DFT results

According to GGA-PBEsol, Co4N (Pm-3m) (-1% uniaxial strain along [111]) has a theoretical band gap of 0.00 eV. At the HSE level, Mg4GeSn (R-3m) shows a theoretical band gap of 0.32 eV. At the rVV10 level, Sn2PbGeSe2Te2 (Pm, monoclinic) shows a theoretical band gap of 0.36 eV. At the r2SCAN+SOC level, Sr2PdAgN (P4/mmm, tetragonal) shows a theoretical band gap of 0.00 eV. According to LDA, Sn2SiC (P3m1) (+2% uniaxial strain along [0001], other dimensions held) has a theoretical band gap of 0.00 eV. According to HSE, ScInS2 (R3m, rhombohedral) has a theoretical band gap of 0.65 eV. At the r2SCAN+rVV10 level, Ti3Ru (Immm, orthorhombic) shows a theoretical band gap of 0.00 eV. At the HSE level, BaSrMgB2S6 (Cm, monoclinic) (+2% biaxial strain in the (100) plane) shows a theoretical band gap of 2.66 eV.